Computed values

amorphous MgAl2O4, one Ne atom, at one cell's bottleneck, in a ring of 5 Al and 5 O atoms, centred 1.16 Å from the nearest atom of the undisturbed glass, closest contact Ne to Al 2.15 Å; r²SCAN+rVV10 (remark: not checked against measurements; a learned potential made the glass; bonds of the glass change); overall permeation barrier along the optimal minimum-energy path (MEP) through the glass, referenced to the isolated gas species: 2.87 eV; diffusion barrier (highest point on the lowest-barrier path through the glass, relative to the lowest-energy site): 2.50 eV; ZPE correction to the activation energy of permeation: 0.05 eV
non-crystalline TiSi₂O₆, one N2 molecule, at one cell's bottleneck, in a ring of 3 Ti, 4 Si and 7 O atoms, centred 2.21 Å from the nearest atom of the undisturbed glass, closest contact N to O 2.49 Å; rev-vdW-DF2 on r²SCAN+rVV10 geometries (remark: not checked against measurements; a learned potential made the glass); overall permeation barrier along the optimal minimum-energy path (MEP) through the glass, referenced to the isolated gas species: 1.36 eV; diffusion barrier (highest point on the lowest-barrier path through the glass, relative to the lowest-energy site): 1.46 eV
amorphous MgSiO3, one Ne atom, at one cell's bottleneck, in a ring of 1 Mg, 4 Si and 5 O atoms, centred 1.77 Å from the nearest atom of the undisturbed glass, closest contact Ne to O 2.28 Å; r²SCAN on r²SCAN+rVV10 geometries (remark: not checked against measurements; a learned potential made the glass); overall permeation barrier along the optimal minimum-energy path (MEP) through the glass, referenced to the isolated gas species: 1.87 eV; diffusion barrier (highest point on the lowest-barrier path through the glass, relative to the lowest-energy site): 1.78 eV
non-crystalline CaMgSi₂O₆, one He atom, at one cell's bottleneck, in a ring of 2 Mg, 3 Si and 5 O atoms, centred 1.86 Å from the nearest atom of the undisturbed glass, closest contact He to O 2.12 Å; r²SCAN on r²SCAN+rVV10 geometries (remark: not checked against measurements; a learned potential made the glass); overall permeation barrier along the optimal minimum-energy path (MEP) through the glass, referenced to the isolated gas species: 1.11 eV; diffusion barrier (highest point on the lowest-barrier path through the glass, relative to the lowest-energy site): 0.96 eV